First-principles data

Calculations on a surface Ru atom (bonded to 6 Al and 4 Ru, and to 2 C of the adsorbate; 0.2 Å above the adsorbate-free surface's top heavy atom; one of 2 alike) beside intact adsorbed Cr(CO)6 on bare RuAl(110) (coverage 1.00 per nm²) with r²SCAN on r²SCAN+rVV10 geometries (remark: at best metastable, as a reacted form is lower) yield a Bader charge on Ru in the ground state of -1.04 e and a Bader charge on core-ionised Ru, counting the hole's positive charge of -1.01 e.
With r²SCAN on r²SCAN+rVV10 geometries, we obtain for a Ru atom (bonded to 8 C) of intact adsorbed RuCpEt(CO)2 on Ru(0001) slab with an ordered (2×2) overlayer of O adatoms in threefold hcp positions (¼ monolayer) (at a coverage of 0.99/nm²) (remark: at best metastable, as a reacted form is lower) a Bader charge on Ru in the ground state of 0.69 e, a Bader charge on core-ionised Ru, counting the hole's positive charge of 0.31 e and a screening electrons gained by the adsorbate with the core hole (Bader count, which overstates charge transfer) of 0.98.